Simulation summary

Within HSE06, Mo3Cu4Al4 [Cm] is found to have a near-Fermi-level density of states (DOS, window half-width ≈ 0.4 eV) of 0.304 states/eV per atom. La10Ge3As3 [P-62m] was studied in r2SCAN, where its near-Fermi-level density of states (DOS, window half-width ≈ 0.4 eV) equals 0.922 states/eV per atom. Hf4AlC2Se [P-6m2] was studied in vdW-DF-cx, where its near-Fermi-level density of states (DOS, window half-width ≈ 0.4 eV) equals 0.250 states/eV per atom. Within PBEsol, tantalum-site zirconium (Zr_Ta) in TaW7 [Pm-3] (on 1 of 8 sublattice sites) (remark: doubtful) is found to have a near-Fermi-level density of states (DOS, window half-width ≈ 0.4 eV) of 0.515 states/eV per atom. Within HSE12, NbW3C4 [Fmm2] is found to have a near-Fermi-level density of states (DOS, window half-width ≈ 0.4 eV) of 0.269 states/eV per atom. Zirconium-site indium (In_Zr) (6-fold site) in hexagonal zirconium(II) oxide (on 1 of 18 sublattice sites) was studied in PBEsol, where its near-Fermi-level density of states (DOS, window half-width ≈ 0.4 eV) equals 0.160 states/eV per atom. IrCo6Pt [P-6m2] was studied in r2SCAN, where its near-Fermi-level density of states (DOS, window half-width ≈ 0.4 eV) equals 0.770 states/eV per atom, its spin polarization ratio near the Fermi energy equals -56.46 % and its highest spin moment of any atom equals 2.017 μB. Ge substituting for Al (12-fold site) in Al3C [R-3m] (1 in 21) was studied in HSEsol, where its near-Fermi-level density of states (DOS, window half-width ≈ 0.4 eV) equals 0.193 states/eV per atom.